According to HSE06 with spin–orbit coupling, Sb for Si in plane 3 (site 1, with 4 Si as neighbours) at a contact of amorphous Pt0.50Si0.50 on Si, sample 4 has an E_seg relative to the bulk of -0.98 eV and a change in electron barrier height (ΔΦB,n) of -0.655 eV. At the r2SCAN (our DFT code, on VASP's structure, k points: 4) level, interstitial S in the amorphous film of an a-Ti0.62(Si,Ge)0.38/Si0.5Ge0.5 contact (site 1, 4 Ti, 2 Ge and 1 Si neighbors, sample 4) shows an E_seg relative to the bulk of -2.61 eV and a change in electron barrier height (ΔΦB,n) of 0.07 eV. At the a tunnelling model on HSE06 with spin–orbit coupling level, As substituting for Si in atomic plane 3 of the interface between amorphous Ti0.50(Si,Ge)0.50 and Si0.5Ge0.5 (site 1, 4 Si nearest neighbours, sample 23) shows a log₁₀ of contact resistivity ρc in Ω-cm² of -9.43. According to r2SCAN (our DFT code, on a learned potential's structure, mesh ang: 24, spin orbit: True), W Σ9(114) GB (structure 2) + Cl_i (site 2) + Cl_W (large-volume site) has an E_seg per defect of -2.92 eV. According to r2SCAN, the Σ11(113) Cu GB co-doped with O at the small-volume substitutional site and S at interstitial position 1 has an E_seg per defect of -0.46 eV and a GB excess volume of 3.29 Å. According to the mean of r2SCAN and BEEF-vdW, oxygen on Co(0001) at +1.5% strain has an E_ads(O) at 1/4 ML of -2.66 eV, a work function change at 1/4 ML of 0.64 eV and a ΔE for exchanging the top two layers in the presence of oxygen of 0.00 eV atom⁻¹. At the r2SCAN (VASP) level, oxygen on the Ru(0001)-supported Pt monolayer following 1 L O2 exposure at 450 K shows a differential adsorption energy ΔE_diff of the last O adatoms of -0.43 eV and a mean Ead of atomic oxygen of -0.37 eV. At the HSE06 with spin–orbit coupling level, the Si/amorphous Co0.50Si0.50 interface (sample 2) with S in place of Si at site 4 of layer 2 (neighboring atoms: 1 Co and 4 Si) shows an E_seg relative to the bulk of -1.86 eV and a change in electron barrier height (ΔΦB,n) of -0.660 eV. According to r2SCAN, a Σ13(510) grain boundary in Mo with S in hole 1 and O in hole 2 has an E_seg per defect of -2.83 eV, a grain boundary formation energy of -1.62 J m⁻², a GB excess volume of 0.748 Å and a specific grain boundary resistance of 1.045 fΩ m². According to BEEF-vdW (VASP, cutoff ev: 600, free layers: 2, k points: 12, layers: 4, spin orbit: False), an oxygen adlayer on Hf(0001) has an E_ads(O) at 1/4 ML of -5.99 eV and a frequency of the oxygen vibration normal to the surface at 1/4 ML coverage of 427 cm-1. At the r2SCAN level, the Ir Σ9(221) GB with F segregated to the spacious substitutional site shows a GB excess volume of 0.748 Å and a specific grain boundary resistance of 0.839 fΩ m². At the r2SCAN (CP2K, on a learned potential's structure, basis: DZVP) level, the C diffusion jump across site 12 along the 141° Si3+–O–Si4+ linkage in model A of the (110) Si/SiO2 interface at a strain of -0.1% shows an activation energy for migration of 0.66 eV. At the r2SCAN (our DFT code, on VASP's structure) level, the Si/amorphous Ti0.50Si0.50 interface (sample 13) with Se in place of Si at site 2 of layer 1 (neighboring atoms: 2 Ti and 3 Si) shows an E_seg relative to the bulk of -1.48 eV and a change in electron barrier height (ΔΦB,n) of -0.160 eV. At the HSE06 with spin–orbit coupling level, Se for Ge in plane 1 (site 3, with 1 Ti, 2 Ge and 1 Si as neighbours) at a contact of amorphous Ti0.33(Si,Ge)0.67 on Si0.5Ge0.5, sample 2 shows an E_seg relative to the bulk of -1.63 eV and a change in electron barrier height (ΔΦB,n) of -0.682 eV. According to r2SCAN (VASP, four layers), oxygen on Ag(111) at +6.5% strain has an E_ads(O) at 1/4 ML of -0.86 eV and a work function change at 1/4 ML of 0.99 eV. According to HSE06 with spin–orbit coupling, the Si/amorphous Ti0.50Si0.50 interface (sample 7) with As in place of Si at site 1 of layer 2 (neighboring atoms: 1 Ti and 4 Si) has an E_seg relative to the bulk of -0.35 eV and a change in electron barrier height (ΔΦB,n) of -0.230 eV.